Calculated properties

| Crystal | Space group | System | Theory | Remark | Result | lab value |
|---|---|---|---|---|---|---|
| Al$_5$GaN$_6$ | P31m | - | mBJ | - | hole effective mass (harmonic mean over directions) 0.788 m₀ | - |
| AlPN$_2$ | P3m1 | cell parameters taken from AlBN$_2$ | PBE+D3(BJ) | doubtful | DOS within ~0.4 eV of E$_F$ 0.200 states/eV per atom | - |
| AlCuRuNb | Pmmm | +0.8% (001) biaxial strain | MACE-MPA-0 (machine-learned potential) | doubtful: it relaxed to a cell whose proportions differ from the given one's by over 8% | mean atomic volume 14.7 A^3/atom | - |
| rhombohedral graphite (C) | R-3m | -2% biaxial strain in the (0001) plane | GFN1-xTB (tight binding) | - | lowest q = 0 optical phonon frequency ν$_{opt}$ (minus sign if imaginary) 734.6 cm-1 | - |
| rock-salt HfN | Fm-3m | - | GGA-PBE | - | Voigt-Reuss-Hill Poisson ratio ν$_{VRH}$ 0.255; aggregate compressional wave velocity V$_P$ 5.941 km s⁻¹; v$_t$ (polycrystal) 3.408 km s⁻¹; elastic Debye temperature θ$_D$ 497.1 K | Poisson's ratio = 0.25 (cubic), Debye temperature = 421 K (B1, calorimetric, computed per mole of metal atoms, not per mole of all atoms, low-temperature specific heat) |
| ZnTe | F-43m | - | DFT-LDA | - | G$_H$ 22.53 GPa; VRH-averaged elastic modulus E 59.34 GPa; single-crystal elastic constant C11 73.33 GPa; single-crystal elastic constant C12 44.28 GPa; single-crystal elastic constant C44 30.24 GPa | shear modulus = 23.5 GPa, Young's modulus = 61.1 GPa, C11 = 72.2 GPa (cubic), C12 = 40.78 GPa (cubic, single crystal, 298 K, constant E), C44 = 31.3 GPa (B3, single crystal, 295 K) |
| AlScY$_2$O$_6$ | R$\bar{3}$ | - | GGA-PBEsol | - | lowest q = 0 optical phonon frequency ν$_{opt}$ (minus sign if imaginary) 119.6 cm-1; direction-averaged optical dielectric constant 4.508; static refractive index n(0) averaged over directions 2.123; birefringence (n$_e$ − n$_o$) -0.130 | - |
| ordered W$_{0.5}$Mo$_{0.5}$N | P6$_3$/mmc | uniaxial strain ∥ [1$\bar{1}$00]: +1% | GGA-PBEsol | - | mean atomic volume 9.9 A^3/atom | - |
| Ba2NiCo2O6 | R-3m | - | PBE+U | - | ΔE$_f$ -1.90 eV per atom | - |
| ordered SnS$_{0.25}$Se$_{0.25}$Te$_{0.5}$ | Pm | - | GGA-PBE | doubtful: it includes the strain energy of another functional's geometry | ΔE$_f$ -0.29 eV per atom | - |
| HfTiO4 | P21/c | -2% uniaxial strain along [100] | PET-MAD-S 1.6 (machine-learned potential) | without LO-TO splitting | maximum zone-center phonon frequency (no LO-TO splitting) 802 cm-1 | - |
| ordered VMoGe$_{1.5}$Si$_{2.5}$ | Amm2 | - | AM05 | - | DOS within ~0.4 eV of E$_F$ 0.351 states/eV per atom | - |